Calculated properties

crystal & case & method & remark & result \\
\hline
(2×1)-reconstructed silicon (100) surface with one fluorine atom bonded to each dimer atom & one impact of a neutral 15 eV Ar atom, incident along the normal, aimed at a point 0.1 Å from the highest atom, which is F, on a line that passes 0.11 Å from F 1.5 Å above the top and 0.60 Å from Si at the top, slab at 0 K & DFT-r2SCAN & not checked against measurements; one trajectory, not a mean & net energy change of the relaxed slab plus any departed species at rest, relative to the pristine slab and the free projectile 3.79 eV \\
gas-phase reaction Sb(iBu)3 → SbH(iBu)2 + Me2C=CH2 & - & ωB97M-V//PBE0-D3(BJ) & not checked against measurements & ΔrH(298 K) 91.9 kJ mol⁻¹; Gibbs free energy of reaction at 298 K and 1 bar 36 kJ mol⁻¹; Gibbs free energy of reaction at 500 K and 1 bar -4 kJ mol⁻¹; Gibbs free energy of reaction at 700 K and 1 bar -44 kJ mol⁻¹ \\
gaseous GaMe2Br & name: bromodimethylgallium & ωB97M-V//ωB97X-D3(BJ) & - & contribution of bromine 4p atomic orbitals to the molecular orbital that loses an electron on vertical ionization 62 %; contribution of carbon 2p atomic orbitals to the molecular orbital that loses an electron on vertical ionization 31 %; root-mean-square orbital radius r$_{rms}$ of the electron removed by vertical ionization 2.1 Å \\
surface reaction SiHN(C(CH$_{3}$)(NCH(CH$_{3}$)$_{2}$))(CH(CH$_{3}$)$_{2}$)(ads) → iPr-amd(ads) + SiH(ads) on NiSi$_{2}$(111) with Si termination & iPr-amd: N,N'-diisopropylacetamidinate & harmonic transition-state theory on RPBE//rev-vdW-DF2 & the saddle has no imaginary mode on a rigid slab; the saddle is mainly another motion than the bond's breaking & log₁₀ of the forward rate constant k$_{f}$ (s⁻¹) at 200 °C 5.6; log₁₀ of the forward rate constant k$_{f}$ (s⁻¹) at 300 °C 6.8; log₁₀ of the forward rate constant k$_{f}$ (s⁻¹) at 400 °C 7.7; log10 of the reverse rate constant in s⁻¹ at 300 °C, per site at unit coverages 5.1 \\
gas-phase reaction e + SiF$_{3}$(OAc) → SiF$_{2}$(OAc) + F⁺ + 2e & - & B2GP-PLYP-D3(BJ)//ωB97X-D3(BJ) & not checked against measurements & thermodynamic energy threshold E$_{thr}$ at 0 K 24.30 eV \\
gas-phase reaction GeMe3(vinyl) → GeMe3 + vinyl & - & a collision-limit estimate on PBE0-D3(BJ) & not checked against measurements & log10 k$_{∞}$ (s⁻¹), upper bound, 200 °C -20.4; log10 k$_{∞}$ (s⁻¹), upper bound, 300 °C -13.5; log10 k$_{∞}$ (s⁻¹), upper bound, 400 °C -8.7 \\
clean Si(001)-2x1 with its in-plane lattice constant changed by +3.0% & reaction Ga (adatom) + Si (top layer) → Ga (top layer) + Si (adatom) (an adatom's exchange into the top layer), periodic surface cell, 2.51 nm² & rev-vdW-DF2//r2SCAN+rVV10 & not checked against measurements; a bare dimer is flat rather than buckled in some state; its electronic state is in doubt; on this stretched face a flat dimer may be lower & activation energy of the reverse reaction 1.20 eV \\
free-standing 1T-SnS$_{2}$ monolayer with B at the S site & - & DFT-HSE06 & the same atoms are lower as another defect; such sites, shapes and spins missed their lab check & total magnetic moment (spin only) in charge state +2 1 μB; minimum B–S distance for defect charge +2 1.83 Å; net atomic charge of B from Bader analysis, charge state +2 0.17 e; total magnetic moment (spin only) in charge state +1 0.0 μB; minimum B–S distance for defect charge +1 1.88 Å; net atomic charge of B from Bader analysis, charge state +1 0.12 e \\